Simulation summary

Task: estimate the DFT-PBEsol result for Ag5Al7 (Pm).
Answer: average DOS within approximately ±0.4 eV of the Fermi level 0.314 states/eV per atom

Q: What does DFT (LDA) give for CoCuO3 (R-3)?
A: The average DOS within approximately ±0.4 eV of the Fermi level is 0.848 states/eV per atom.

Task: estimate the DFT-HSE06 result for Pd5Ni (P4/mmm, No. 123).
Answer: net magnetization 0.52 μB per atom

Q: What does PET-OMat-S (machine-learned potential) give for V_Ge^{0} in LaCoGe (P4/nmm, No. 129) (24-atom cell, μi = μi(pure element))?
A: The formation energy is 2.90 eV.

Q: What does DFT-PBEsol give for CsAgO (I4/mmm, No. 139)?
A: The computed band-gap energy is 1.43 eV.

Task: estimate the DFT-r2SCAN result for V_Ti^{0} (next to 8 Ti) in Ti4Co3 (R-3, No. 148) (28-atom host supercell, Ti-rich regime) (remark: doubtful).
Answer: formation energy 0.25 eV

Q: What does DFT-r2SCAN give for Cr_Mg^{0} in MgScCrS4 (Imma, No. 74) (28-atom cell, μi = μi(pure element))?
A: The formation energy is 2.06 eV.

Task: estimate the DFT (LDA) result for a two-dimensional crystal of InTe (R-3m, No. 166) (2-layer stack).
Answer: conduction-band effective mass 0.12 m_e

Task: estimate the LAK result for MoRuGe2 (P2_1, No. 4).
Answer: average DOS within approximately ±0.4 eV of the Fermi level 0.620 states/eV per atom

Task: estimate the DFT-r2SCAN result for Ba6Sr5Ca (C2/m, No. 12).
Answer: average DOS within approximately ±0.4 eV of the Fermi level 1.517 states/eV per atom

Q: What does DFT-r2SCAN give for Sr2PtAl (R3m, No. 160)?
A: The unit cell dimension a is 4.335 Å, the lattice constant c is 25.12 Å, the density is 4.841 g/cm3, the ⟨dNN⟩ is 2.909 Å and the separation of the closest pair of atoms is 2.503 Å.

Task: estimate the HSE06+D3 result for a sheet of LiZnCl3 (C2/m) (1 layer).
Answer: cleaving energy 0.16 J/m²